Formula, Space group, Functional, Remark, Enthalpy of mixing ΔH_mix from the P-43m end members Li₃NbS₄ and Ag₃NbS₄ [meV atom⁻¹]
Ag2 Li1 Nb1 S4, P-42m, GGA-PBEsol, doubtful: the cell and its end members may not have kept one structure, -9.013